Computed values

F₁₂NiP₂ (P1̄, triclinic) by r²SCAN+U+rVV10 => net magnetization 0.13 Bohr magnetons per atom